{"formula": "oxidation of the Ge–Si bond in the SiGe cluster model Ge(SiH₃)₃-SiH₃ by ClO⁻ in water", "case": "reactants plus 3 explicit H2O, etchant conc. 1 M, multistep oxidative route", "xc": "ωB97M-V/C-PCM//B3LYP-D4", "remark": "this method missed its lab check", "complexation free energy at 25 °C (reactant complex minus separated reactants) [kJ/mol]": 38.2, "Gibbs free energy change at 25 °C from the separated reactants to transition state 1 (Si-O bond-forming step) [kJ/mol]": 44.7, "relative Gibbs energy of the intermediate (bond unbroken, 25 °C, separated reactants = 0) [kJ/mol]": 37.9, "Gibbs energy of the second transition state relative to the separated reactants (Ge-O forms, Ge-Si breaks and O-Cl breaks, 25 °C) [kJ/mol]": 50.1, "free energy of the product complex with respect to the isolated reactants at 25 °C [kJ/mol]": -358.6}
{"formula": "pristine Al(111)", "case": "C atom (in C5H7CuO2; bonded to 3 H and C; one of 2 alike) of the adsorbed product of the step Cu(acac)2 → Cu(acac)* + acac*, coverage = 0.91/nm2", "xc": "r²SCAN ΔSCF on r²SCAN+rVV10 geometries", "remark": "its lab check passed, but had no case like this; the product may have lower forms", "binding energy of the C 1s photoemission line (zero at the Fermi level, calibrated using one measured line) [eV]": 285.53}
{"formula": "Y_Hf in a stack of (010)-oriented m-HfO₂ between (001)-oriented TiN electrodes with an O excess of 7.5 nm⁻²", "case": "monoclinic HfO₂ region, 3.1 Å away from the last atomic plane of the electrode at interface 1, bonded to 7×O, 9.4×10¹³ cm⁻²", "xc": "LAK", "remark": "one site in one model", "number of electrons transferred from the defect to the electrode (Bader)": -0.32, "Bader effective charge of the Y atom (negative = electrons gained) [e]": 2.25}
{"formula": "atomic H adsorbed on Mo(321) precovered with 16.2 B per nm²", "case": "1.11 nm² cell", "xc": "rev-vdW-DF2", "remark": "the search may have missed a lower arrangement of the layer", "Bader net charge Q_ads [e]": -0.42, "change in surface work function after adsorption [eV]": -0.01, "ω_max of the adsorbate (harmonic) [cm-1]": 1152}
{"formula": "hexagonal lanthanum oxide", "case": "germanium-nitrogen pair (Ge(La)–N(O)), defect charge +2, O site with CN = 4, host d(O–La) = 2.37–2.45 Å", "xc": "r2SCAN", "remark": "such values missed their lab check, which had only other elements", "initial-state La 3d core-level shift ΔEB with respect to the perfect crystal for the atom at 4.8 Å from the defect centre [eV]": 0.32, "initial-state La 3d core-level shift ΔEB with respect to the perfect crystal for the atom at 5.1 Å from the defect centre [eV]": 0.31}
{"formula": "bare Re(0001)", "case": "etch step CH3F(g) → CH3 (on 3 Re) + F (on 3 Re) (CH3F breaking its C-F bond), 1.05 nm² cell", "xc": "r²SCAN+rVV10", "remark": "not checked against measurements", "initial-state adsorption energy E_ads (negative values indicate binding) [eV]": -0.42, "energy of reaction, separated reactants to product [eV]": -2.15}
{"formula": "amorphous HfO₂ at zero adsorbate coverage", "case": "etch step *HfBr3 + HBr(g) → *HfBr3-Br + H (on 1 O), where Br is shared with Hf and Hf (HBr splitting its H-Br bond; once the site has reacted with 3 HBr), 1.19 nm² surface cell", "xc": "r²SCAN+rVV10", "remark": "not checked against measurements; a higher saddle may lie on the way; a lower path may exist; a surface atom is also pulled from its site; one patch of a glass that a learned potential made; the saddle covers only a later part of the step; the saddle may be that of another motion", "barrier height measured from the initial state of the reaction path [eV]": 0.00, "transition-state energy vs. reactants at infinite separation [eV]": -0.67, "largest cumulative energy rise between any state and a later one on the reaction pathway [eV]": 0.00}
{"formula": "elementary step SiH₃CH₃(ads) → SiH₂CH₃(ads) + H(ads) on PF₃-precovered (2.9 nm⁻²) δ-Ni₂Si(100) with Ni termination, indexed in the b < a < c setting", "case": "surface cell area 1.05 nm²", "xc": "rev-vdW-DF2", "remark": "this method missed its lab check on clean surfaces' barriers; the layer rearranges into a higher form than its reference, and a lower one may exist", "reverse reaction barrier with respect to separately adsorbed products [eV]": 0.71, "energy of the activated complex relative to the reactant in the gas phase [eV]": -1.37, "ETS(covered) − ETS(clean), both relative to the gas phase [eV]": 0.24}
{"formula": "amorphous ternary oxide containing indium and zinc in a mole ratio of 1 to 3", "case": "In atom (bonded to 6 O; to 5 O without the defect; 2.70 Å from the defect) at interstitial H (charge -1; as a hydroxyl; nearest metals In at 2.6 Å, Zn at 2.7 Å, In at 2.7 Å, Zn at 2.9 Å and Zn at 2.9 Å)", "xc": "r2SCAN", "remark": "not checked against measurements; a learned potential made the glass; it may ionize in a larger cell; metals trap two of the electrons, and in HSE06 such forms are almost never as stable as charge +1; includes a lasting rearrangement of the glass; without the cell's charged background, about 0.2 eV higher per unit of positive charge; with the core hole its sign may differ", "initial-state ΔBE(In 1s) vs. the In mean in the defect-free film [eV]": 0.04, "initial-state In 1s core-level binding energy shift relative to the same atom in the defect-free structure [eV]": 0.16}
{"formula": "Pd migration in bulk fcc Rh", "xc": "RPBE", "remark": "the same calculation in r2SCAN missed its lab check", "vacancy-mediated migration barrier of substitutional Pd on Rh sites, as an Pd–vacancy pair [eV]": 1.72}
{"formula": "a-In–Ga–Zn–O with cation ratio In:Ga:Zn = 1:3:6", "case": "O atom (neighbours Zn at 2.04 Å (which has 5 O), Zn at 2.07 Å (4 O), In at 2.08 Å (5 O), Zn at 2.15 Å (4 O); 2.41 Å from the defect) at an O vacancy (charge +2; the missing O was bonded to 1 In and 3 Zn; nearest metals Zn at 2.2 Å, Zn at 2.2 Å, Zn at 2.3 Å, In at 2.4 Å and Zn at 3.0 Å)", "xc": "LAK ΔSCF on r²SCAN geometries", "remark": "not checked against measurements; a learned potential made the glass; includes a lasting rearrangement of the glass; without the cell's charged background, about 0.2 eV higher per unit of positive charge", "O 1s XPS binding energy shift vs. the mean over O atoms in the defect-free film [eV]": 0.03}
{"formula": "InGaZnO₄ (IGZO)", "sg": "#10", "case": "tin-oxygen pair (Sn(In)–Oᵢ), cation-ordered structure, In site coordinated by 6 O, average distance 2.19 Å, total magnetic moment 1 μB for q = 0 and 0 μB for q = -1", "xc": "DD-r²SCAN", "remark": "one charge is never the lowest (negative U); it has rearranged away from the named sites; the pair isn't bound at some charges", "trap level Et − Ev (-/0) [eV]": 2.73, "trap depth Ec − Et (-/0) [eV]": 1.35}